Calculated properties

Within PET-MAD-S 1.6 (machine-learned potential), ordered Sn0.75Si1.25GeC (space group Cm) is found to have a bulk modulus of 106 GPa.

The (100) facet of W2Al5 (space group P4/mbm) (13.7 Å thick film) was studied in hybrid DFT (HSE06) (remark: doubtful), where its electronic density of states near the Fermi level (within about 0.2 eV) equals 0.392 states/eV per atom.